Zn2BeSe3 [P3m1, trigonal] | HSE | volume 21 Å³/atom